First-principles data

[MS-B86bl] Pr₂O₂Te (praseodymium oxytelluride) [P3̄m1, no. 164]: enthalpy of formation = -2.9 eV atom⁻¹
[LDA] HfSe₇Sn₄Te₃ [P3m1, no. 156] (remark: doubtful: it includes the strain energy of another functional's geometry): enthalpy of formation = -0.4 eV atom⁻¹
[r²SCAN+D3(BJ)] Pt₂Se₃Te₃Ti [P3m1, no. 156]: enthalpy of formation = -0.6 eV atom⁻¹
[HSE] Fe6Ga2Al [C2/m] (remark: doubtful: it includes the strain energy of another functional's geometry): enthalpy of formation = -0.1 eV atom⁻¹
[r²SCAN] Nb₂Ta [Cmmm, no. 65]: enthalpy of formation = 0.0 eV atom⁻¹
[r²SCAN+D3(BJ)] BiCsKLaS₄ [P2/m, no. 10] (remark: doubtful: it includes the strain energy of another functional's geometry): enthalpy of formation = -1.6 eV atom⁻¹
[HSE] Ir₂NbTiY [I4̄m2, no. 119]: enthalpy of formation = -0.9 eV atom⁻¹
[HSE] Al₄CuGe₂Y [R3̄m, no. 166]: enthalpy of formation = -0.4 eV atom⁻¹
[AM05] AlInO₈W₂ [P3̄m1, no. 164]: enthalpy of formation = -2.1 eV atom⁻¹
[r²SCAN] Al₃Cu₂NiSc₂Zr [Amm2, no. 38]: enthalpy of formation = -0.6 eV atom⁻¹
[vdW-DF-cx] CuO₂Sr [Cmmm, no. 65] (remark: doubtful: it includes the strain energy of another functional's geometry): enthalpy of formation = -1.8 eV atom⁻¹
[MACE-MPA-0 (machine-learned potential)] Ag₂AuPdSn₆ [P2, no. 3]: enthalpy of formation = -0.1 eV atom⁻¹
[SevenNet-l3i5 (machine-learned potential)] U3Si2C2 [I4/mmm]: enthalpy of formation = -0.3 eV atom⁻¹
[GGA-PBEsol] Bi₃O₉RuTi₂ [P3̄m1, no. 164]: enthalpy of formation = -1.7 eV atom⁻¹
[HSE] B2Sb4N3P3 [P3m1] (remark: doubtful: it includes the strain energy of another functional's geometry): enthalpy of formation = 0.7 eV atom⁻¹
[r²SCAN] Li2CaNb2O7 [I4/mmm]: enthalpy of formation = -2.9 eV atom⁻¹